SiClF₂_ads → SiF₂_ads + Cl_ads on silicon-terminated tetragonal WSi₂(112) was studied in RPBE//rev-vdW-DF2 (remark: the saddle has no imaginary mode on a rigid slab; the surface itself rearranges), where its forward barrier E_a,fwd, referenced to the adsorbed reactant equals 0.51 eV.
CoSi growth by thermal ALD from cobalt acetylacetonate, Co(acac)2, followed by Si₂H₆ on a CoSi(100) surface terminated by both Co and Si (doses: 10 Pa for 2 s then 100 Pa for 10 s, with 5 s purges, acac: acetylacetonate) was studied in a mean-field microkinetic model on optB88-vdW//rev-vdW-DF2 (worse than guessing on published processes) (remark: this model missed its lab check; growth from the precursor alone may be false; the model has no sink for the precursor's carbon, so any that stays limits growth; no growth of CoSi, with solid SiO2 favoured; that may be false, as this functional puts deposition too far uphill; not yet steady), where its net GPC (Co, 100 °C) equals 0.00 atoms/nm², its net GPC (Si, 100 °C) equals 0.00 atoms/nm², its net GPC (Co, 300 °C) equals 0.011 atoms/nm² and its net GPC (Si, 300 °C) equals 0.021 atoms/nm².
A Zn atom (bonded to 4 O at 1.93 to 2.08 Å) in underdense amorphous InGaZnO₄ of density 4.75 g/cm³ (defect-free, quenched sample 1) was studied in r²SCAN (remark: such values missed their lab check; a learned potential made the glass), where its ⁶⁷Zn quadrupole coupling constant (C_Q) equals 22.8 MHz and its quadrupolar asymmetry equals 0.80.
Within CCSD(T)//PBE0-D3(BJ), the gas-phase reaction Ag(hfac)(NCMe) → Ag(hfac) + MeCN (NCMe: acetonitrile, hfac: hexafluoroacetylacetonato) (remark: not checked against measurements) is found to have a bond dissociation enthalpy, ΔH_298 of 98.1 kJ mol⁻¹.
Within PBEsol, boron interstitial at a screw dislocation with Burgers vector b = 1/2⟨111⟩ in wolfram (W) (Im3̄m) (Burgers vector 1/2⟨111⟩, line along ⟨111⟩, one defect per 8.2 Å of line) is found to have a B nearest-neighbour distance at the dislocation core of 2.14 Å, a Löwdin charge on B at the dislocation core of -0.86 e, a distance r from the core center, most stable site of 1.3 Å and an excess Voronoi cell volume at its preferred segregation site in the solute-free core of 2.8 %.
Within r2SCAN+rVV10, CF₄ adsorbate on the (0001) surface of α-quartz SiO₂ with a geminal silanol coverage of 9.7 per nm² (coverage 0.70 per nm², intact) is found to have a shortest non-bonded adsorbate F to surface Si distance of 3.23 Å and a maximum adsorption-induced C–F bond length change of 0.009 Å.
Within RPBE, V_Ta-mediated Mn_Ta diffusion in elemental tantalum (Ta) (Im3̄m) (path: the lowest for long-range travel) (remark: the same calculation in PBEsol missed its lab check) is found to have a volume of migration, defined as +∂E_m/∂p of 4.7 Å3, a lowest slope of migration energy vs. tensile biaxial strain in the (110) plane among hop orientations of -56 meV/%, a strain derivative of the migration barrier for biaxial strain in the (110) plane (tensile positive), maximum over orientations of -52 meV/% and a strain derivative of the migration barrier for uniaxial stress along [100] (tensile strain positive) of -13 meV/%.
Within HSE06 + Boltzmann transport with a constant relaxation time, CaGa₂Ni (Cmcm) (r2SCAN structure, axes a < c < b) (remark: the same calculation in r2SCAN missed its lab check on Hall coefficients for a constant mean free path) is found to have a normal Hall coefficient at 295 K (low field along a, negative for n-type conduction) of -0.051 ×10⁻¹⁰ m³/C, an ordinary Hall coefficient R_0 at 295 K in a weak field parallel to b (negative for electron-like carriers) of 2.95 ×10⁻¹⁰ m³/C, a weak-field ordinary Hall constant at 295 K for a c-axis field (positive if hole-like) of 0.088 ×10⁻¹⁰ m³/C and an ordinary Hall coefficient R_0 in the weak-field limit at 295 K, averaged over directions (negative for electron-like carriers) of 0.995 ×10⁻¹⁰ m³/C.
the electron-attachment-induced cleavage of vapor-phase CClI into neutral CI and the atomic chlorine anion was studied in ωB97M-V//ωB97X-D3(BJ) (remark: not checked against measurements), where its reaction threshold energy from thermochemistry at 0 K equals -0.13 eV.
Within RPBE//r2SCAN+rVV10, the reaction In* + 3 F* + 3 Zn(C2H5)2(g) → In vacancy + In(C2H5)3(g) + 3 ZnF(C2H5)(g) at a top In atom (originally bonded to 6 F) on InF₃(011̄2) facet (1.17 nm² cell) (remark: r2SCAN+rVV10 missed its lab check on which materials etch) is found to have an overall reaction energy per atom removed of 2.44 eV.
Within transition-state theory on PBE0-D3(BJ), the gas-phase reaction AsH2(NEt2) → AsH + HNEt2 (remark: not checked against measurements; the products need a change of spin) is found to have a log10 of the HPL rate constant k∞ in s⁻¹ at 200 °C of -5.1, a log10 of the HPL rate constant k∞ in s⁻¹ at 300 °C of -1.9 and a log10 of the HPL rate constant k∞ in s⁻¹ at 400 °C of 0.4.
Within B2GP-PLYP-D3(BJ)//ωB97X-D3(BJ), the gas-phase ion-pair formation e⁻ + Ta(NtBu)(NEt2)2 → Ta(NEt2)2⁺ (rearranged) + NtBu⁻ + e⁻ (remark: not checked against measurements; a ground state's spin is unsure) is found to have a reaction threshold energy from thermochemistry at 0 K of 11.42 eV.
Within optB88-vdW//r2SCAN+rVV10, the reaction [C3H4F3S]* + MoCl5 → Cl* + [C3H4F3S]MoCl4 at a full inhibitor layer of CF3C2H4SH (bound by CF3C2H4SH + NH2* → C3H4SF3* + NH3; 3.4 per nm²) on a-Si₃N₄ slab terminated by NH₂ (4.3 nm⁻²) and NH (4.3 nm⁻²) (1.16 nm² cell) (remark: not checked against measurements; its edge-sharing tetrahedra may be unusually reactive; one patch of a glass that a learned potential made; the slab has a lower form) is found to have a final-state energy with products adsorbed, relative to reactants at infinite separation of -1.25 eV.
Within ωB97M-V/SMD//B3LYP-D4, the seventh transition state in the aqueous cleavage of the Si-N bond of Si(NH2)F2-NHSiH3 (a cluster model of silicon nitride) by F⁻ (3 further explicit waters, etchant at 1 mol/L, associative path; at this point: Si-N breaks) is found to have a Wiberg bond order (WBO) of the silicon–nitrogen bond to the leaving group of 0.16, a partial charge on the central Si from IAO population analysis of 1.92 e and an IAO partial charge of the leaving nitrogen atom of -0.98 e.
H_i at the Si₃N₄/GaN interface for both polarities of GaN (0.0 Å into the amorphous Si3N4 from interface 2, the N face, (000-1), of GaN against Si3N4, bonded to 1 N at charge +1, bonded to 1 N at charge -1) was studied in r²SCAN (remark: one site in one model; shallow levels aren't counted; the defect moves or rebonds away from this site; the H stays a proton, with its electrons on the stack's own atoms), where its equilibrium trap charge state with the Fermi level at E_v of GaN equals 1 e and its most stable defect charge when the Fermi energy is at the bottom of the GaN conduction band equals -1 e.
wurtzite AlN with Zn on 16.7% of the cation sites and Zr on 16.7% of the cation sites ((0001) film at -3% biaxial strain, one quasi-random Al32Zn8Zr8N48 cell, single domain) was studied in LDA (remark: not checked against measurements), where its elastic stiffness coefficient c11 (Voigt notation) equals 330 GPa, its elastic stiffness coefficient c12 (Voigt notation) equals 168 GPa, its elastic stiffness coefficient c13 (Voigt notation) equals 136 GPa, its elastic stiffness coefficient c33 (Voigt notation) equals 334 GPa and its elastic stiffness coefficient c44 (Voigt notation) equals 70 GPa.
the dissociation step PF(a) → F(a) + P(a) on CsCl-type RuSi(110) terminated by both Ru and Si was studied in rev-vdW-DF2 (remark: not checked against measurements), where its ΔE_r (each adsorbed species calculated separately) equals -0.48 eV.
Within RPBE//rev-vdW-DF2, dissociation of adsorbed CH₃CH into CH₃C* and H* on Si-terminated Mo₃Si(110) (remark: not checked against measurements) is found to have a ΔE_r (each adsorbed species calculated separately) of 0.35 eV.
Within a collision-limit estimate on ωB97M-V//PBE0-D3(BJ), the gas-phase reaction SnMe3(NEt2) → SnMe3 + NEt2 (remark: not checked against measurements) is found to have a log10 of an upper bound on the high-pressure rate constant in s⁻¹ at 200 °C of -9.5, a log10 of an upper bound on the high-pressure rate constant in s⁻¹ at 300 °C of -4.5 and a log10 of an upper bound on the high-pressure rate constant in s⁻¹ at 400 °C of -0.9.
Within rev-vdW-DF2//r2SCAN+rVV10, the ligand transfer O* + NbCl5 → O-NbCl4* + Cl*, which hands Cl to a top In atom (originally bonded to 5 O) on bare (111) facet of bixbyite-structured In₂O₃ (1.78 nm² cell) (remark: not checked against measurements; other bonds change too) is found to have a reaction energy ΔE_r from the isolated reactants to the product of -3.05 eV and a reaction energy from the separated reactants to the product, at the best site found of -2.94 eV.
Within HSE06, a Ge dangling bond (backed by three O) with added F near the interface of nitrided GeO2 on Ge(001) (5.1 Å into the amorphous GeO2 from interface 1) (remark: one site in one model; shallow levels aren't counted; a lower structure may be missing) is found to have a q for all E_F within the Ge band gap of 0.00 e.
layered hexagonal phase of AlN with a scandium cation fraction of 25%, constrained to stay flat (clamped to the wurtzite phase's (0001) plane at -2% biaxial strain, one quasi-random Al36Sc12N48 cell) was studied in HSE06 on r2SCAN+rVV10 geometries (remark: this method missed its lab check), where its calculated bandgap energy (counting any defect levels) equals 2.85 eV.
Within optB88-vdW//rev-vdW-DF2, acetylacetonate release AlH₂(acac)* → AlH₂* + acac* on ruthenium (0001) (acac: acetylacetonate) (remark: the same calculation in rev-vdW-DF2 missed its lab check) is found to have a forward barrier E_a,fwd, referenced to the adsorbed reactant of 1.86 eV and an apparent activation barrier, referenced to the gas-phase reactant of -1.47 eV.
the reaction ScCl(g) + e⁻ → Sc⁺(g) + Cl⁻(g) + e⁻ was studied in B2GP-PLYP-D3(BJ)//ωB97X-D3(BJ) (remark: not checked against measurements; a ground state's spin is unsure), where its reaction threshold energy from thermochemistry at 0 K equals 7.44 eV.